Computed values

the hexagonal Ag3Cu (11-20) surface (space group #187) (5.6 Å film) was studied in DFT (LDA), where its theoretical band-gap energy equals 0.0 eV.
Within DFT-r2SCAN, the rhombohedral HfTiNi2Si2 (11-20) surface (space group #160) (6.0 Å film) is found to have a mean nearest-neighbour (NN) spacing of 2.348 angstrom, a film thickness (nucleus to nucleus) of 4.175 angstrom and a minimum atomic pair distance r_min of 2.299 angstrom.
the tetragonal YbRu2Si2 (100) surface (space group #139) (8.3 Å film) was studied in DFT-r2SCAN, where its mean nearest-neighbour (NN) spacing equals 2.492 angstrom, its film thickness (nucleus to nucleus) equals 6.236 angstrom and its minimum atomic pair distance r_min equals 2.326 angstrom.
the orthorhombic ordered Ge0.5Si0.5O2 (010) surface (space group #65) (6.1 Å film) was studied in r2SCAN+D3(BJ)-ATM, where its electron affinity equals 5.0 eV.
monoclinic Y5Fe2 (space group #15) was studied in MACE-MPA-0 (machine-learned potential), where its E_form equals 0.0 eV/atom.
the orthorhombic Nb2Pd (100) surface (space group #69) (7.2 Å film) was studied in DFT-HSE06, where its work function Φ equals 3.7 eV.
orthorhombic Zr7TaCo2Ni2 (space group #35) was studied in DFT-PBEsol, where its density of states N(E) averaged over approximately EF ± 0.4 eV equals 1.119 states/eV per atom and its energy of mixing ΔE_mix (reference states: Ta4CoNi and Zr4CoNi, both in space group Cmme) equals 10.16 meV atom⁻¹.
the orthorhombic YNbN2O (010) surface (space group #26) (6.2 Å film) was studied in DFT-r2SCAN, where its surface energy per unit area equals 0.8 J m⁻².